r²SCAN+rVV10 predicts that the reaction Mo(CO)6 → Mo(CO)5* + CO* at a full inhibitor layer of benzenethiol (bound by PhSH → C6H5* + S* + ½ H2; 2.0 per nm²), less one molecule per cell, on clean tungsten (110) surface (in-plane cell area 1.48 nm²) (remark: not checked against measurements; other bonds change too) has an energy change of reaction from isolated reactants to adsorbed products of -4.81 eV.
r²SCAN+rVV10//rev-vdW-DF2 gives cyclo[C(CHCH3)CHCHCHCH]* + * → cyclo[C(CHCH2)CHCHCHCH]* + H* over Ni(111) (remark: not checked against measurements) a ΔEr (each adsorbed species calculated separately) of -0.38 eV.
r²SCAN+rVV10//rev-vdW-DF2 predicts that the bond scission of adsorbed Mo(CH2CHCH2) that gives Mo(CH2CCH2)* and H* on molybdenum (111) (remark: this method puts whole depositions too far uphill) has a ΔEr (each adsorbed species calculated separately) of -0.12 eV.
r²SCAN+rVV10//rev-vdW-DF2 predicts that the reaction Ta((CH3)3CN)(N(CH3)2)2(NH)* → Ta((CH3)3CN)(N(CH3)2)2* + NH* on N-terminated ε-TaN(10-11) (remark: this method puts whole depositions too far uphill) has a ΔEr (each adsorbed species calculated separately) of -1.19 eV.